First-principles data

| Compound | Symmetry | System | Theory | Remark | Result |
|---|---|---|---|---|---|
| Pb7 S5 Se2 | No. 166 | - | r2SCAN meta-GGA | doubtful | electron effective mass 0.17 electron masses |
| Al4 Cu2 W3 | No. 12 | - | HSE06 hybrid DFT | - | calculated band gap 0.00 eV |
| Ba1 Ge1 S4 Zn1 | No. 11 | - | HSE06 hybrid DFT | - | onset of strong absorption (10 per μm) 4.245 eV; reflectance at 589 nm 15.49 %; refractive index at 589 nm 2.298; extinction coefficient at 589 nm 0.000; refractive index at 193 nm 2.923; extinction coefficient at 193 nm 1.311 |
| AgS2O5 | C2/c | - | r²SCAN+D3(BJ) | - | formation energy -0.98 eV per atom |
| As2 Ge2 Te5 | No. 164 | uniaxially strained by +1% along [0001] | HSE06 hybrid DFT | - | calculated band gap 0.59 eV |
| ordered Zr₀.₅Ti₁.₅CoPb | No. 6 | - | MS-B86bl | - | volume 18.4 Å³ per atom |
| Hg1 Te3 Zn2 | No. 8 | ordered Imm2 structure | sX-LDA | - | calculated band gap 1.09 eV |
| Cu1 Sb2 Se6 | No. 12 | - | r²SCAN+rVV10 | - | volume 25.4 Å³ per atom |
| CsCl-type RuGa | - | (001)-plane biaxial strain: +1.5%, cell clamped out of plane | DFT (PBEsol) | - | lowest optical phonon at the zone centre (negative if imaginary) 205.2 cm⁻¹ |
| As1 I1 Te1 | No. 156 | - | PET-MAD-S 1.6+D3(BJ) (machine-learned potential) | - | shear modulus (Hill average) 14.55 GPa; Young's modulus (Hill average) 36.22 GPa; elastic constant C11 57.75 GPa; elastic constant C12 16.91 GPa; elastic constant C13 10.18 GPa; elastic constant C33 32.86 GPa |
| B6 P5 Sb1 | No. 8 | - | DFT-LDA | - | calculated band gap 0.47 eV |
| Al2 Mg1 Y3 | No. 123 | - | r2SCAN meta-GGA | - | density 3.868 g/cm³; mean distance to the nearest neighbour 3.149 Å; lattice constant a 3.651 Å; lattice constant c 11.11 Å; mean distance from the Al site to its 8 nearest neighbours 3.140 Å |
| Pb2ScBiO6 | Fm-3m | on the lattice of Ba2ScBiO6 | DD-r²SCANH | - | calculated smallest direct gap 3.615 eV |
| Au3InBi | P3m1 | +2% biaxial strain in the (0001) plane | r2SCAN meta-GGA | - | strain normal to the (0001) plane -2.452 % |
| ordered YSc₀.₅Ga₀.₅N₂ | No. 47 | - | MACE-MPA-0 (machine-learned potential) | - | volume 13.0 Å³ per atom |
| Al1 C2 Pb1 Ti4 | No. 187 | - | DFT (PBEsol) | - | formation energy -0.71 eV per atom |